Computed values

We ran HSE06 + transition-state theory with a kT/h prefactor on an O vacancy near the interface of SiO2 on Si0.75Ge0.25(001) strained to Si (5.7 Å into the amorphous SiO2 from interface 1, total charge 0, reaction: Si-Si + HF → Si-F + H-Si) (remark: one path at one site in one model; an end point may not be fully relaxed; not checked against measurements) and found that its log10 of the ZPE-corrected reverse rate constant in s⁻¹ at 125 °C is -34.7 and its log10 of the ZPE-corrected reverse rate constant in s⁻¹ at 400 °C is -15.0.